According to DFT-PBEsol, a slab cut parallel to the (10-10) plane of InBiO2 (indium bismuth oxide) (slab thickness of about 9 Å, indexed in the ordered cell, Bi atoms nearest the surface replaced with As) has a work function of 4.41 eV.
According to WC, the (110) face of TiNi2Al intermetallic [Fm-3m, no. 225] (4.1 Å thick film) has a work function of 4.34 eV.
According to SCAN+rVV10, a slab cut parallel to the (010) plane of barium silicide (t ≈ 8 Å, outermost Ba atoms replaced with Sr) has a work function of 3.90 eV.
According to DFT-PBEsol, the (101) face of CoIn2 intermetallic [I4/mcm, no. 140] (6.3 Å thick film) has a work function of 4.42 eV.
At the rev-vdW-DF2 level, the (100) surface of Rh2InSn [I4/mmm] (6.5 Å film) shows a work function of 4.73 eV.
According to HSE06+D3(BJ), a 2D sheet of Mo4ReS9Te [Cm, no. 8] (layer count 2) (remark: doubtful: this k-mesh is coarse for a metal) has a work function of 3.96 eV.
At the DFT-r2SCAN level, the (001) face of AuCu2 intermetallic [I4_1/amd, no. 141] (23.0 Å thick film) shows a work function of 4.72 eV.
According to DFT-HSE06, the (100) face of SrMgZnGe2 (strontium magnesium zinc germanide) [I-4m2, no. 119] (4.4 Å thick film) has a work function of 2.86 eV.